Calculated properties

[ωB97X-D3(BJ)] gaseous S(O)H2⁻, doublet, in loosely held pieces, anion of: dihydridooxosulfur: lowest Hirshfeld spin population on one H atom = 0.00, highest Hirshfeld spin population on one H atom = 0.03